HfO₂/nitrided-SiO₂ gate stack on Si(001), Hf atom (bonded to 3 O at 1.90 to 2.29 Å and 2 N at 2.05 to 2.22 Å; 0.5 Å into the amorphous SiO2 from the SiO2/HfO2 interface nearest the channel's lower face) in a stack
functional: HSE06
remark: one small model of the interface
intrinsic-atomic-orbital (IAO) charge of Hf (ground state): 1.53 e